Calculated properties

Si(100)-(2×1) with a monolayer of hydrogen (one H on every dimerized Si), reaction Si-H* + AlMeCl2 → Si-AlCl2* + CH4 (ligand exchange on a hydrogen-ended surface), cell area 1.18 nm² | RPBE//r2SCAN+rVV10 (remark: not checked against measurements) | ΔE‡ relative to the adsorbed reactants 1.35 eV | ΔETS (vs. separated reactants) 1.47 eV | backward activation energy from the adsorbed product complex 1.59 eV | overall barrier height including desorption, max(Ej − Ei) over all states i and later states j 1.47 eV
SiO2(101) (α-cristobalite, 4.9 single silanols/nm²), reaction O-WF5* + tBuOH → O-WF4(OtBu)* + HF (co-reactant's ligand exchange; following O-H* + WF6 → O-WF5* + HF; the grafted W is bonded to one O of the surface), cell area 1.63 nm² | HSE06-D3(BJ)//r2SCAN+rVV10 with a ωB97M-V cluster correction (remark: r2SCAN+rVV10 missed its lab check on barriers; a higher saddle may lie on the way) | ΔE‡ relative to the adsorbed reactants 1.25 eV | ΔETS (vs. separated reactants) 0.25 eV | backward activation energy from the adsorbed product complex 0.84 eV
clean Ge(001)-2x1, reaction Si3H8(g) → Si3H7* + H* (dissociative adsorption) at the two atoms of one dimer (bare Ge and bare Ge), 2.56 nm² supercell | r2SCAN+rVV10 (remark: this method missed its lab check on barriers) | activation energy with respect to the adsorbed reactant 0.49 eV | energy of the transition state above the separated reactants -0.26 eV | reverse barrier 1.71 eV | Ea,overall (largest energy increase from any state to a later one) 0.49 eV
β-Si3N4(0001) with 6.0 surface NH2 and 6.0 surface NH species per square nanometre, reaction N-H* + SiHCl3 → N-SiHCl2* + HCl (first ligand exchange), 1.50 nm² supercell | ωB97M-V//r2SCAN+rVV10 with a CCSD(T) cluster correction (remark: r2SCAN+rVV10 missed its lab check on barriers; a lower path may exist) | activation energy with respect to the adsorbed reactant 0.60 eV | energy of the transition state above the separated reactants -0.09 eV | backward barrier from the adsorbed products 0.67 eV | energetic span δE, max(Ej − Ei) with state j after state i, desorption included 0.60 eV